Calculated properties

PtPdAl (space group Pnma), neutral vacant aluminum site (Vac_Al), 24-atom supercell, elemental reference states; OFR2 (remark: doubtful: it includes the strain energy of another functional's geometry); formation energy 3.18 eV
HfPdZn4 (space group P4/mmm); MS-PBEl (remark: doubtful: it includes the strain energy of another functional's geometry); formation energy -0.28 eV per atom
SrAl3Si (space group I4mm), germanium dopant on a silicon site (Ge_Si), 1 of 5 replaced; optB88-vdW; density of states within about 0.4 eV of the Fermi level 0.384 states/eV per atom
V3W (space group P4/mmm), niobium dopant on a tungsten site (Nb_W), 1 of 8 replaced; r²SCAN+SOC; density of states within about 0.4 eV of the Fermi level 1.334 states/eV per atom